Computed values

RbAu3Se2 [P-3m1] was studied in HSE06 with spin-orbit coupling, where its E_inv (HSE06, negative for inverted bands) equals 2.39 eV, its bandgap calculated using HSE06 with SOC equals 1.84 eV and its HSE06 topologically non-trivial gap equals 0.00 eV. SbSe₂ [C2/m] was studied in HSE06 with spin-orbit coupling, where its E_inv (HSE06, negative for inverted bands) equals 1.30 eV, its bandgap calculated using HSE06 with SOC equals 1.03 eV and its HSE06 topologically non-trivial gap equals 0.00 eV.